LiAgS (space group F-43m) by MACE-MPA-0 (machine-learned potential) => atomic volume 18 Å3/atom
HfPbGe₂O₈ (space group Pmmm) by r2SCAN meta-GGA => ρ 8.101 g/cm³, nearest-neighbor distance averaged over all atoms 1.936 angstrom, a-axis length 3.084 angstrom, unit cell dimension b 6.551 angstrom, lattice constant c 6.685 angstrom, mean bond length between the Pb site and its 6 nearest neighbours 2.123 angstrom
YPtAuAg (space group I4̄m2), uniaxial [001] strain of -0.5% by DFT (PBEsol) => density of electronic states g(E) within roughly 0.2 eV on either side of the Fermi level 0.385 states/eV per atom, average vF 5.456 10⁵ m/s, ΔE vs. the undeformed cell 0.211 meV/atom, uniaxial tensile stress (negative in compression) -0.575 GPa
Pt2Mo-type VNi2 (space group Immm), +1.6% biaxial strain in the (010) plane, other dimensions held by HSE12s => density of electronic states g(E) within roughly 0.2 eV on either side of the Fermi level 0.648 states/eV per atom, average vF 4.767 10⁵ m/s, ΔE vs. the undeformed cell 8.407 meV/atom, avg. in-plane stress (+ = tension) 7.432 GPa
Hg₄Zn₂S₃Se₃ (space group P3m1), ε_biax = -1.5% in the (0001) plane by DFT (PBEsol) => ΔE vs. the undeformed cell 3.155 meV/atom, avg. in-plane stress (+ = tension) -1.360 GPa
Ta₅Mo (space group P1̄) by HISS => calculated bandgap 0.0 eV
ordered GaP₀.₆Sb₀.₄ (space group R3m) by HISS => calculated bandgap 0.8 eV
ordered Ta₁.₅Nb₀.₅W₃Ni (space group Immm), in the Ta₃W₆NbMo₂ lattice by r2SCAN meta-GGA => nearest-neighbor distance averaged over all atoms 2.730 angstrom, mean bond length between the Ni site and its 8 nearest neighbours 2.760 angstrom
Rb2TeO2F4 (space group C2/m) by DFT (PBEsol) => CBM effective mass 0.81 m_0
Al7NAs6 (space group R3) by r2SCAN+D3(BJ)-ATM => formation energy from the elements -0.7 eV atom⁻¹
Sr4ZnIn (space group P4/mmm), +2.4% uniaxial strain along [001] by DFT (PBEsol) => density of electronic states g(E) within roughly 0.2 eV on either side of the Fermi level 0.789 states/eV per atom, ΔE vs. the undeformed cell 1.587 meV/atom, uniaxial tensile stress (negative in compression) 0.502 GPa
La4Sc2O9 (space group Cm) by DFT (PBEsol) (remark: doubtful: the cell and its end members may not have kept one structure) => energy of mixing ΔE_mix (reference states: Sc₂O₃ and La₂O₃, both in space group C2/m) 65.53 meV/atom
VTi₂SiC₄ (space group P3m1), in the WTi₂SiC₄ lattice by r2SCAN+SOC => density of electronic states g(E) within roughly 0.2 eV on either side of the Fermi level 0.413 states/eV per atom
BaAu₃Si (space group R3m) by PET-MAD-S 1.6 (machine-learned potential) => formation energy from the elements -0.6 eV atom⁻¹
TiNbAs (space group P4/nmm), in the ScNbAs lattice by optB88-vdW => density of electronic states g(E) within roughly 0.2 eV on either side of the Fermi level 0.785 states/eV per atom
RbNaAuSb (space group Ama2) by r2SCAN+D4 (remark: doubtful) => CBM effective mass 0.51 m_0
Pd₃Zn (space group Pmmm) by DFT (PBEsol) => λep 0.229, conduction-electron mean free path at room temperature 12.94 nm
CaRu₂GeAs (space group I4mm), ε_biax = +1% in the (100) plane by DFT (PBEsol) => density of electronic states g(E) within roughly 0.2 eV on either side of the Fermi level 0.556 states/eV per atom, ΔE vs. the undeformed cell 2.185 meV/atom, avg. in-plane stress (+ = tension) 1.942 GPa
Mg₂Cd₄SeTe₅ (space group P3m1) by PBEsol+SOC (remark: doubtful: it includes the strain energy of another functional's geometry) => formation energy from the elements -0.5 eV atom⁻¹
LiTiCu4 (space group F-43m), on the lattice of LiZrCu4 by HSE06 hybrid DFT => calculated bandgap 0.0 eV
Mg₄PtAu₃Sb₄ (space group P4̄3m) by PET-OMAD-S (machine-learned potential) => formation energy from the elements -0.5 eV atom⁻¹
Be2Si2P3Bi (space group C2) by DFT (PBEsol) => G_VRH 57.46 GPa, Young's modulus (Voigt–Reuss–Hill average) 140.1 GPa, VRH Poisson's ratio 0.219, speed of sound (longitudinal, polycrystalline) 6.163 km s⁻¹, polycrystalline transverse sound velocity 3.696 km s⁻¹
Co₄PtAl₅ (space group P4/mmm), sheared by +1.12% between the [110] and [001] axes by MS2 => density of electronic states g(E) within roughly 0.2 eV on either side of the Fermi level 0.253 states/eV per atom
CdInSbS (space group Cm) by r2SCAN meta-GGA => atomic volume 30 Å3/atom